formula & space group & method & result & expt. \\
\hline
GST124 (GeSb$_{2}$Te$_{4}$) & Pbam & r²SCAN+rVV10 shifted to the HSE06 gap & refractive index n along [100] at λ = 589 nm 4.53; n (E ∥ b, λ = 589 nm) 4.46; RI at 589 nm (along c) 4.65 & GeSb2Te4 (amorphous): refractive index 4.1 (film, at 650 nm) \\
C$_{10}$H$_{10}$Br$_{2}$N$_{2}$O$_{3}$ & P-1 & r²SCAN+rVV10 & K$_{0}$ 12 GPa & - \\
Ag6InGa8 & R-3 & r2SCAN & 4s-projected electron count per Ga site in the occupied bands 1.2; barycentre of the filled part of the Ga 4s band referenced to the Fermi energy -6.28 eV; 4p-projected electron count per Ga site in the occupied bands 2.2; barycentre of the filled part of the Ga 4p band referenced to the Fermi energy -4.00 eV & - \\
Sc$_{3}$AsO$_{7}$ & C222$_{1}$ & r2SCAN & average Bader charge of Sc 2.13 e; average Bader charge of As 2.94 e; average Bader charge of O -1.33 e & - \\
Mn2FeSn & Imm2 & r2SCAN & N(E$_{F}$) including spin-orbit coupling 0.49 per eV per atom & - \\
NiCa$_{3}$Sb$_{3}$ & C2/m & r²SCAN+rVV10 & N(E$_{F}$) including spin-orbit coupling 0.39 per eV per atom & - \\
Sn$_{4}$AgSe$_{5}$ & I4/m & r²SCAN+rVV10 & ε″ (interband, 0.5 eV) 23; ε″ (interband, 0.75 eV) 10; ε″ (interband, 1 eV) 3.6; ε″ (interband, 1.25 eV) 3.8; ε″ (interband, 1.5 eV) 12; ε″ (interband, 2 eV) 39 & - \\
Rh$_{5}$La$_{2}$As$_{2}$ & P4/mmm & r2SCAN & 5d-projected electron count per La site in the occupied bands 2.1; barycentre of the filled part of the La 5d band referenced to the Fermi energy -2.86 eV; 4f-projected electron count per La site in the occupied bands 0.2; barycentre of the filled part of the La 4f band referenced to the Fermi energy -1.97 eV; 4d-projected electron count per Rh site in the occupied bands 8.3; barycentre of the filled part of the Rh 4d band referenced to the Fermi energy -2.41 eV & - \\